Simulation summary

Task: estimate the B3LYP result for ordered In0.6Al0.4P0.4As0.6 [R3m, rhombohedral].
Answer: calculated energy gap 1.21 eV